At the r2SCAN+rVV10 level, a surface N atom (bonded to 2 H, and to Si of the adsorbate; accepting an H bond from N, donating an H bond to N; 1.0 Å above the adsorbate-free surface's top heavy atom) beside reacted SiF2 (turned into F2H2NSi (with NH2 from the slab, on Si)) on β-Si3N4 (0001) facet functionalized with NH2 at 6.0/nm² and NH at 6.0/nm² (θ = 0.67 nm⁻²) (remark: other products may be lower) shows a bond length d(N-H) of 1.01 Å, a surface–adsorbate N–Si bond length of 1.70 Å, a H···acceptor distance of the hydrogen bond accepted from N of 2.32 Å and a H···acceptor distance of the hydrogen bond donated to N of 2.36 Å.